DFT results

We ran vdW-DF-cx on monoclinic HfSnPt2Se8 (P2/m, no. 10) (uniaxial strain ∥ [100]: -1.2%) (remark: doubtful: the gap is so narrow that the bands may be crossed or inverted) and found that its theoretical band gap is 0.13 eV.
We ran DFT (PBEsol) on hexagonal Sc3Pb (P63/mmc, no. 194) and found that its theoretical band gap is 0.00 eV.
We ran CAM-B3LYP on Ba2PdO4 (Cmmm) and found that its theoretical band gap is 4.77 eV.
We ran evGW0@r2SCAN on In3AlO6 (P-6m2) and found that its theoretical band gap is 2.93 eV.
When Cd2Ge2AsP3 (C2) is calculated with DD-r2SCANH, the theoretical band gap is 1.35 eV.
We ran OFR2 on tetragonal Sr2Cu2CdO2S2 (I4/mmm, no. 139) (with the lattice vectors of Sr2Cu2ZnO2S2) and found that its theoretical band gap is 0.00 eV.
When trigonal RbLiGeF6 (P312, no. 149) is calculated with hybrid DFT (HSE06), the theoretical band gap is 8.71 eV.
We ran hybrid DFT (HSE06) on triclinic BaAlGaSiSe6 (P1, no. 1) and found that its theoretical band gap is 3.25 eV.